Calculated properties

According to ωB97X-D3(BJ), gaseous SbCl3(thf)⁺ (doublet, cation of: trichloro(tetrahydrofuran)antimony) has a shortest center-to-ligand Sb-Cl distance of 2.260 Å, a longest Sb–Cl distance from the central atom to a ligand of 2.321 Å, a distance between the antimony and oxygen atoms of 2.217 Å, a smallest ∠(Cl–Sb–Cl) of 102 degrees, a largest Cl–Sb–Cl bond angle of 104 degrees and a smallest angle between Sb–Cl and Sb–O bonds at the same Sb atom of 91 degrees.